First-principles data

With r²SCAN with HSE06 band edges, we obtain for Ni3Ge on 3C-SiC(110) (remark: this method failed its lab check) an electron Schottky barrier of 0.69 eV and a hole Schottky barrier of 1.53 eV. With r²SCAN+rVV10 with HSE06 band edges, we obtain for cubic ZrC(100) on a monoclinic SrBiO$_3$(010) substrate (remark: this method failed a lab check: a barrier's change between two metals on one substrate) an electron Schottky barrier of 0.68 eV and a hole Schottky barrier of 0.41 eV. Calculations on Si(001) covered by TiSe with r²SCAN with HSE06 band edges (remark: this method failed its lab check) yield an electron Schottky barrier of 0.58 eV and a hole Schottky barrier of 0.54 eV. With r²SCAN with hybrid band edges, we obtain for the 4H-SiC/P$_{0.7}$Si$_{0.3}$O$_{2.35}$ interface (remark: a learned potential made the glass; this method failed a lab check: barrier for electrons) a conduction band offset (P$_{0.7}$Si$_{0.3}$O$_{2.35}$ relative to 4H-SiC) of 4.763 eV.